DFT results

Q: What does HSE06@PBE give for a 2D sheet of In$_2$Ga$_2$SSe$_3$ (-0.75% in-plane biaxial strain)?
A: The calculated bandgap is 2.70 eV.

Task: estimate the RPBE result for VO (space group I4/mmm) (at a pressure of 8 GPa).
Answer: calculated bandgap 0.00 eV

Task: estimate the PBE result for Ta$_2$VSi$_6$ (space group C222) (+3% isotropic strain within the (001) plane).
Answer: calculated bandgap 0.00 eV

Task: estimate the PBE result for B11 TiAg (space group P4/nmm) (+0.75% [100] uniaxial strain).
Answer: calculated bandgap 0.00 eV

Task: estimate the r2SCAN result for AgIn (space group R$\bar{3}$m).
Answer: calculated bandgap 0.00 eV

Task: estimate the r2SCAN result for hcp Ru (space group P63/mmc) (+1% biaxial strain in the (0001) plane).
Answer: calculated bandgap 0.00 eV
Measurements on unstrained Ru (hexagonal, P63/mmc) find a band gap of 0 eV (a metal, no gap).

Q: What does MS2 give for InAl3Sb4 (space group R3m)?
A: The calculated bandgap is 1.03 eV.

Task: estimate the vdW-DF2 result for CoAuBi4 (space group C2/m).
Answer: calculated bandgap 0.00 eV

Q: What does r2SCAN give for InGaAlP$_3$ (space group Cm) ((100)-plane biaxial strain: +1.6%, cell clamped out of plane)?
A: The calculated bandgap is 1.91 eV.

Task: estimate the LDA result for Ge$_4$S$_7$Se (space group P3m1) (at the lattice parameters of Sn$_4$S$_7$Se) (remark: doubtful: the gap is so narrow that the bands may be crossed or inverted).
Answer: calculated bandgap 0.02 eV

Task: estimate the PBE result for InGa$_3$Se$_3$S (space group P3m1) (+4.5% [1$\bar{1}$00] uniaxial strain).
Answer: calculated bandgap 0.24 eV

Q: What does LAK give for Nb$_3$AsP$_2$ (space group C2)?
A: The calculated bandgap is 0.00 eV.